{"formula": "AlBN₂", "sg": "Cm, monoclinic", "case": "neutral v_B (site 2 of 2), -0.5% biaxial strain in the (001) plane of the ordered structure, 32-atom supercell, referenced to the pure elements", "xc": "DFT (PBE)", "energy of formation [eV]": 7.67}
{"formula": "GaIn₂Se₃", "sg": "P1, triclinic", "case": "2D form, thickness 1 layer", "xc": "DFT-LDA", "ionisation energy [eV]": 6.10}
{"formula": "Al₂GaP₃", "sg": "Imm2, orthorhombic", "case": "(100) face, 7.7-Å-thick slab", "xc": "DFT (PBEsol)", "CBM depth below vacuum [eV]": 4.40}
{"formula": "GeSb₂S₄", "sg": "R3m, rhombohedral", "case": "neutral v_Sb (site 1 of 2), periodic cell with 28 atoms", "xc": "DFT-LDA", "calculated largest energy gap near the Fermi level [eV]": 0.537, "calculated highest occupied to lowest unoccupied eigenvalue gap [eV]": 0.000}